Computed values

At the r2SCAN level, Y2Pt3Ga5 (Cmc21) shows an electrons per atom (filled shells, Y 4d) of 2.1, a band centre from the Fermi level (filled shells, Y 4d) of -2.87 eV, an electrons per atom (filled shells, Pt 5d) of 8.9, a band centre from the Fermi level (filled shells, Pt 5d) of -3.77 eV, an electrons per atom (filled shells, Ga 4s) of 1.1 and a band centre from the Fermi level (filled shells, Ga 4s) of -6.75 eV.
At the r2SCAN level, CaInSn (#14) shows an electrons per atom (filled shells, Sn 5p) of 3.3 and a band centre from the Fermi level (filled shells, Sn 5p) of -2.42 eV.
According to r2SCAN, La3GaOS5 (Pnma) has an electrons per atom (filled shells, La 5d) of 1.5, a band centre from the valence band top (filled shells, La 5d) of -2.65 eV, an electrons per atom (filled shells, La 4f) of 0.2, a band centre from the valence band top (filled shells, La 4f) of -1.68 eV, an electrons per atom (filled shells, Ga 4s) of 0.9 and a band centre from the valence band top (filled shells, Ga 4s) of -7.84 eV.
At the r2SCAN level, NaBiPd2F8 (I422) shows an electrons per atom (filled shells, Bi 6s) of 1.9, a band centre from the valence band top (filled shells, Bi 6s) of -8.84 eV, an electrons per atom (filled shells, Bi 6p) of 0.9, a band centre from the valence band top (filled shells, Bi 6p) of -5.88 eV, an electrons per atom (filled shells, Pd 4d) of 8.4 and a band centre from the valence band top (filled shells, Pd 4d) of -1.33 eV.
At the r2SCAN+U+rVV10 level, Cr3TeI7 (#156) shows an electrons per atom (filled shells, Cr 3d) of 4.7, a band centre from the valence band top (filled shells, Cr 3d) of -2.46 eV, an electrons per atom (filled shells, Te 5s) of 1.9, a band centre from the valence band top (filled shells, Te 5s) of -10.47 eV, an electrons per atom (filled shells, Te 5p) of 4.3 and a band centre from the valence band top (filled shells, Te 5p) of -1.94 eV.
At the r2SCAN level, Sr2CuAg3Sn4 (#115) shows an electrons per atom (filled shells, Cu 3d) of 9.8, a band centre from the Fermi level (filled shells, Cu 3d) of -2.87 eV, an electrons per atom (filled shells, Ag 4d) of 9.8, a band centre from the Fermi level (filled shells, Ag 4d) of -5.28 eV, an electrons per atom (filled shells, Sn 5s) of 1.6 and a band centre from the Fermi level (filled shells, Sn 5s) of -7.30 eV.
According to r2SCAN, Ag3Cd2RuO6 (C2/m) has an electrons per atom (filled shells, O 2p) of 5.1 and a band centre from the valence band top (filled shells, O 2p) of -3.22 eV.
At the r2SCAN+rVV10 level, Sr8As5Te (#82) shows an electrons per atom (filled shells, Te 5p) of 5.3 and a band centre from the Fermi level (filled shells, Te 5p) of -2.38 eV.
According to r2SCAN, Pd9SnSb2 (P4/mmm) has an electrons per atom (filled shells, Pd 4d) of 9.4, a band centre from the Fermi level (filled shells, Pd 4d) of -3.16 eV, an electrons per atom (filled shells, Sn 5s) of 1.4, a band centre from the Fermi level (filled shells, Sn 5s) of -8.03 eV, an electrons per atom (filled shells, Sn 5p) of 2.4 and a band centre from the Fermi level (filled shells, Sn 5p) of -4.59 eV.
According to r2SCAN+U, Rb2SrPuBr8 (#2) has an electrons per atom (filled shells, Rb 4p) of 6.0, a band centre from the valence band top (filled shells, Rb 4p) of -9.07 eV, an electrons per atom (filled shells, Pu 6d) of 2.3, an electrons per atom (filled shells, Pu 5f) of 4.9, a band centre from the valence band top (filled shells, Pu 5f) of -1.94 eV and an electrons per atom (filled shells, Br 4p) of 5.5.
At the r2SCAN level, ScZr2TaO (#123) shows an electrons per atom (filled shells, Sc 3d) of 1.7, a band centre from the Fermi level (filled shells, Sc 3d) of -1.95 eV, an electrons per atom (filled shells, Zr 4d) of 3.0, a band centre from the Fermi level (filled shells, Zr 4d) of -1.76 eV, an electrons per atom (filled shells, Ta 5d) of 4.0 and a band centre from the Fermi level (filled shells, Ta 5d) of -1.25 eV.
According to r2SCAN+rVV10, Cs3RbK2As2 (P3m1) has an electrons per atom (filled shells, Cs 5p) of 6.0, a band centre from the valence band top (filled shells, Cs 5p) of -9.88 eV, an electrons per atom (filled shells, Rb 4p) of 6.0, a band centre from the valence band top (filled shells, Rb 4p) of -12.56 eV, an electrons per atom (filled shells, K 3p) of 6.0 and a band centre from the valence band top (filled shells, K 3p) of -14.91 eV.
According to r2SCAN+U, AgCu2IrCl8 (P-1) has an electrons per atom (filled shells, Ag 4d) of 9.6, a band centre from the Fermi level (filled shells, Ag 4d) of -3.24 eV, an electrons per atom (filled shells, Cu 3d) of 9.7, a band centre from the Fermi level (filled shells, Cu 3d) of -2.00 eV, an electrons per atom (filled shells, Ir 5d) of 7.2 and a band centre from the Fermi level (filled shells, Ir 5d) of -3.00 eV.
At the r2SCAN level, Sc4Mo2Ge3C3 (#15) shows an electrons per atom (filled shells, Ge 4p) of 2.9, a band centre from the Fermi level (filled shells, Ge 4p) of -3.13 eV, an electrons per atom (filled shells, C 2p) of 3.3 and a band centre from the Fermi level (filled shells, C 2p) of -3.57 eV.
At the r2SCAN level, cobalt distannide (CoSn2) (#140) shows an electrons per atom (filled shells, Co 3d) of 8.0, a band centre from the Fermi level (filled shells, Co 3d) of -1.72 eV, an electrons per atom (filled shells, Sn 5s) of 1.5, a band centre from the Fermi level (filled shells, Sn 5s) of -7.44 eV, an electrons per atom (filled shells, Sn 5p) of 2.6 and a band centre from the Fermi level (filled shells, Sn 5p) of -4.06 eV.
According to r2SCAN+rVV10, (NH4)2SrFe(CN)6 (#14) has an electrons per atom (filled shells, H 1s) of 0.5 and a band centre from the valence band top (filled shells, H 1s) of -8.47 eV.
At the r2SCAN level, La2Ru3RhGe4 (#115) shows an electrons per atom (filled shells, Rh 4d) of 8.3, a band centre from the Fermi level (filled shells, Rh 4d) of -2.93 eV, an electrons per atom (filled shells, Ge 4s) of 1.3, a band centre from the Fermi level (filled shells, Ge 4s) of -9.24 eV, an electrons per atom (filled shells, Ge 4p) of 2.7 and a band centre from the Fermi level (filled shells, Ge 4p) of -3.42 eV.
According to r2SCAN, TaW3Mo8 (#65) has an electrons per atom (filled shells, Ta 5d) of 3.9, a band centre from the Fermi level (filled shells, Ta 5d) of -2.66 eV, an electrons per atom (filled shells, W 5d) of 4.9, a band centre from the Fermi level (filled shells, W 5d) of -3.11 eV, an electrons per atom (filled shells, Mo 4d) of 5.2 and a band centre from the Fermi level (filled shells, Mo 4d) of -2.89 eV.
At the r2SCAN level, potassium metaantimonate (KSbO3) (#148) shows an electrons per atom (filled shells, O 2p) of 5.1 and a band centre from the valence band top (filled shells, O 2p) of -1.52 eV.
At the r2SCAN+rVV10 level, C11H16O5 (P-1) shows an electrons per atom (filled shells, C 2p) of 2.7, a band centre from the valence band top (filled shells, C 2p) of -5.00 eV, an electrons per atom (filled shells, H 1s) of 0.7, a band centre from the valence band top (filled shells, H 1s) of -4.83 eV, an electrons per atom (filled shells, O 2p) of 4.4 and a band centre from the valence band top (filled shells, O 2p) of -3.65 eV.
At the r2SCAN level, RbBi3O4Cl2 (#38) shows an electrons per atom (filled shells, O 2p) of 5.0, a band centre from the valence band top (filled shells, O 2p) of -2.03 eV, an electrons per atom (filled shells, Cl 3p) of 5.7 and a band centre from the valence band top (filled shells, Cl 3p) of -1.30 eV.
According to r2SCAN, LaAu2Al4 (#62) has an electrons per atom (filled shells, Al 3p) of 2.1 and a band centre from the Fermi level (filled shells, Al 3p) of -3.49 eV.
According to r2SCAN, Cu3SiSe4 (#121) has an electrons per atom (filled shells, Cu 3d) of 9.7, a band centre from the Fermi level (filled shells, Cu 3d) of -2.13 eV, an electrons per atom (filled shells, Si 3p) of 2.3, an electrons per atom (filled shells, Se 4p) of 4.7 and a band centre from the Fermi level (filled shells, Se 4p) of -3.68 eV.
According to r2SCAN+rVV10, RuSiON5H12F7 (#7) has an electrons per atom (filled shells, N 2p) of 3.9, a band centre from the valence band top (filled shells, N 2p) of -5.65 eV, an electrons per atom (filled shells, H 1s) of 0.4, a band centre from the valence band top (filled shells, H 1s) of -6.64 eV, an electrons per atom (filled shells, F 2p) of 5.7 and a band centre from the valence band top (filled shells, F 2p) of -3.57 eV.